crystal; symmetry; case; theory; result; measured
CuAlTe2; R3m; -; LDA; DOS within ~0.2 eV of EF 0.107 states/eV per atom; -
Ti8Zn3Pt; C2/m; -; r²SCAN; E_f -0.34 eV/atom; -
ZrYGe; P4/nmm; -; optB88-vdW; calculated VBM–CBM gap 0.00 eV; -
zinc-blende MgTe; -; uniaxial strain ∥ [110]: +2.4%, transverse dimensions constant; MACE-MPA-0 (machine-learned potential); "E_strain 3.148 meV per atom; stress along the uniaxial loading direction (positive for tension) 1.190 GPa"; -
Au₂Nb₃Hf₃; R32; -; HSE06; "DOS within ~0.4 eV of EF 0.471 states/eV per atom; VRH shear modulus G 83.94 GPa; Hill-averaged Young's modulus 215.0 GPa; highest Gamma-point phonon wavenumber of the calculated cell 276.9 1/cm; enthalpy of mixing ΔH_mix from the Pm3̄n end members Nb₃Au and Hf₃Au -60.19 meV per atom; Poisson's ratio (Voigt–Reuss–Hill average) 0.281"; -
PtHfGe; P6₃mc; -; PET-MAD-S 1.6 (machine-learned potential); V/N 17.7 Å3/atom; -
Be₄ZnSe₂Te₃; I4̄m2; -; r²SCAN; E_f -0.61 eV/atom; -
Li₄Se₃S; P3m1; [0001]–[112̄0] shear strain: +3.6%; PBEsol; "E_strain 0.709 meV per atom; shearing stress (τ) 0.346 GPa"; -
IrLaSiC; P4/nmm; -; LAK; DOS within ~0.2 eV of EF 0.137 states/eV per atom; -
LiNbO3-type TiMgO₃; R3c; -1% (101̄0) biaxial strain; r²SCAN; static dielectric constant κ 22.0; unstrained TiMgO3 (R-3): static permittivity = 16 (ceramic, at 1 MHz)
SnGeSi₂O₈; Cmmm; -; r²SCAN; "length of lattice vector a 6.128 Å; b 6.286 Å; lattice parameter c 5.738 Å; volumetric mass density 5.641 g/cm^3; average nearest-neighbor distance 1.820 Å"; -
GaInNSb; Pmn2₁; -; PBEsol; E_f -0.09 eV/atom; -